Calculated properties

bare β-Si3N4(0001), surface N atom (bonded to H and 2 Si; 0.3 Å below the adsorbate-free surface's top heavy atom) beside reacted HCl (split into Cl (on Si) and H (on N)), coverage 0.67 per nm² / r2SCAN ΔSCF on r2SCAN+rVV10 geometries (remark: its lab check passed, but had no case like this; the surface is metastable, as it has a lower form; other products may be lower) / N 1s core-level binding energy (CLBE, from the surface's pre-adsorption vacuum level, aligned to one measured peak) 403.55 eV / N 1s binding energy shift relative to the substrate peak 0.91 eV / N 1s XPS shift due to initial-state effects, measured from the substrate's own peak 0.36 eV / ΔBE_final(N 1s) vs. substrate peak 0.55 eV
TaN(001)/a-HfO2/TaN(001) MIM structure, N atom (bonded to 5 Ta at 2.22 to 2.45 Å and 1 Hf at 2.36 Å; in the electrode's outer plane) in a stack / r2SCAN ΔSCF (remark: atoms' shifts narrowly missed their lab check; one small model of the interface) / N 1s BE (vs. EF, calibrated to one measured line) 397.48 eV / N 1s core-level shift relative to the mean binding energy inside the electrode -0.40 eV
adsorbate-free Si(100) with buckled Si-Si dimers in a p(2×2) arrangement, N atom (bonded to O and Co, and to Si of the surface) of intact adsorbed Co(CO)3(NO), surface coverage 0.85 nm⁻² / HSE06 ΔSCF on r2SCAN+rVV10 geometries (remark: its lab check passed, but had no case like this; less sure, as electrons probably drifted into a level that the hole pulls down) / N 1s core-level binding energy (CLBE, from the surface's pre-adsorption vacuum level, aligned to one measured peak) 402.96 eV
hydroxylated α-cristobalite SiO2(101) (single silanols, 4.9 OH/nm²), N atom (in C10H26HfN3; bonded to 2 C and Hf; one of 2 alike) of the adsorbed product of the step O-Hf(NEt2)3* → O-Hf(NHEt)(NEt2)2* + CH2=CH2 (earlier: Hf(NEt2)4 binds at O-H and loses NEt2 as HNEt2), surface coverage 0.61 nm⁻² / r2SCAN ΔSCF on r2SCAN+rVV10 geometries (remark: its lab check passed, but had no case like this; the product may have lower forms) / N 1s core-level binding energy (CLBE, from the surface's pre-adsorption vacuum level, aligned to one measured peak) 402.65 eV